{"compound": "GaRbPH", "space_group": "P6_3mc", "system": "same cell size and shape as RbAlPH", "method": "r2SCAN meta-GGA", "remark": "without LO-TO splitting", "maximum zone-center phonon frequency (no LO-TO splitting) [1/cm]": 1695}
{"compound": "germanium diiodide", "space_group": "R-3m", "method": "rev-vdW-DF2", "remark": "without LO-TO splitting", "maximum zone-center phonon frequency (no LO-TO splitting) [1/cm]": 171}
{"compound": "Ca2K2AsP", "space_group": "P-4m2", "method": "DFT (PBEsol)", "remark": "without LO-TO splitting", "maximum zone-center phonon frequency (no LO-TO splitting) [1/cm]": 208}
{"compound": "AgAuZr2", "space_group": "Pmmm", "method": "DFT (PBEsol)", "remark": "without LO-TO splitting", "maximum zone-center phonon frequency (no LO-TO splitting) [1/cm]": 199}
{"compound": "CoFe2", "space_group": "I4/mmm", "system": "at 12 GPa", "method": "HSE06 hybrid DFT", "remark": "without LO-TO splitting", "maximum zone-center phonon frequency (no LO-TO splitting) [1/cm]": 356}
{"compound": "FeTi4", "space_group": "I4/m", "system": "+0.8% (001) biaxial strain", "method": "r2SCAN meta-GGA", "remark": "without LO-TO splitting", "maximum zone-center phonon frequency (no LO-TO splitting) [1/cm]": 279}
{"compound": "H3SBr", "space_group": "R3m", "method": "HSE06+D3", "remark": "without LO-TO splitting", "maximum zone-center phonon frequency (no LO-TO splitting) [1/cm]": 2249}
{"compound": "VTaCN", "space_group": "P6_3mc", "method": "MACE-MPA-0 (machine-learned potential)", "remark": "without LO-TO splitting", "maximum zone-center phonon frequency (no LO-TO splitting) [1/cm]": 572}
{"compound": "ZnCd3O4", "space_group": "Pm", "system": "shear strain of +5.4% between the [001] and [010] directions", "method": "r2SCAN meta-GGA", "remark": "without LO-TO splitting", "maximum zone-center phonon frequency (no LO-TO splitting) [1/cm]": 510}
{"compound": "Al2Mg2S3Te2", "space_group": "P-3m1", "system": "-0.8% (0001) biaxial strain", "method": "MACE-MPA-0+D3(BJ) (machine-learned potential)", "remark": "without LO-TO splitting", "maximum zone-center phonon frequency (no LO-TO splitting) [1/cm]": 552}
{"compound": "spinel nickel germanate", "system": "(001) biaxial strain, ε∥ = +2%, ε⊥ = 0", "method": "HSE06 hybrid DFT", "remark": "without LO-TO splitting", "maximum zone-center phonon frequency (no LO-TO splitting) [1/cm]": 733}
{"compound": "Zn6CuMn", "space_group": "P4/mmm", "system": "(001) biaxial strain, ε∥ = +2%, ε⊥ = 0", "method": "r2SCAN meta-GGA", "remark": "without LO-TO splitting", "maximum zone-center phonon frequency (no LO-TO splitting) [1/cm]": 206}
{"compound": "Al4InN5", "space_group": "R-3m", "system": "at 8 GPa", "method": "r2SCAN meta-GGA", "remark": "without LO-TO splitting", "maximum zone-center phonon frequency (no LO-TO splitting) [1/cm]": 845}
{"compound": "Ni5Ta", "space_group": "Cmmm", "system": "-2.25% (001) biaxial strain", "method": "DFT (PBEsol)", "remark": "without LO-TO splitting", "maximum zone-center phonon frequency (no LO-TO splitting) [1/cm]": 293}
{"compound": "TlTa3", "space_group": "P4/mmm", "system": "at 1.5 GPa", "method": "vdW-DF3-opt1", "remark": "without LO-TO splitting", "maximum zone-center phonon frequency (no LO-TO splitting) [1/cm]": 183}
{"compound": "Mg3HgS3Se", "space_group": "R3m", "method": "PET-OMAD-S (machine-learned potential)", "remark": "without LO-TO splitting", "maximum zone-center phonon frequency (no LO-TO splitting) [1/cm]": 373}
{"compound": "Lu2Sc3AgSe8", "space_group": "R3m", "method": "HSE06 hybrid DFT", "remark": "without LO-TO splitting", "maximum zone-center phonon frequency (no LO-TO splitting) [1/cm]": 284}
{"compound": "Sc4Ba3O9", "space_group": "R-3m", "system": "same cell size and shape as Ba3Lu4O9", "method": "DFT (PBEsol)", "remark": "without LO-TO splitting", "maximum zone-center phonon frequency (no LO-TO splitting) [1/cm]": 612}
{"compound": "MoTiNbS6", "space_group": "P3m1", "method": "GFN1-xTB (tight binding)", "remark": "doubtful: it relaxed to a cell whose proportions differ from the given one's by over 8%; without LO-TO splitting", "maximum zone-center phonon frequency (no LO-TO splitting) [1/cm]": 395}
{"compound": "Zn2SeCl2", "space_group": "P-3m1", "system": "same cell size and shape as Zn2SCl2", "method": "DFT-LDA", "remark": "without LO-TO splitting", "maximum zone-center phonon frequency (no LO-TO splitting) [1/cm]": 287}
{"compound": "Nb3Ga2", "space_group": "P4/mbm", "method": "HSE06 hybrid DFT", "remark": "without LO-TO splitting", "maximum zone-center phonon frequency (no LO-TO splitting) [1/cm]": 323}
{"compound": "Al3InSbAs3", "space_group": "P3m1", "system": "same cell size and shape as GaAl3SbAs3", "method": "PET-OMAD-S (machine-learned potential)", "remark": "without LO-TO splitting", "maximum zone-center phonon frequency (no LO-TO splitting) [1/cm]": 376}
{"compound": "ZrTlLiF6", "space_group": "P312", "method": "DFT (PBEsol)", "remark": "without LO-TO splitting", "maximum zone-center phonon frequency (no LO-TO splitting) [1/cm]": 566}
{"compound": "AgPt7", "space_group": "Fm-3m", "method": "N12", "remark": "without LO-TO splitting", "maximum zone-center phonon frequency (no LO-TO splitting) [1/cm]": 211}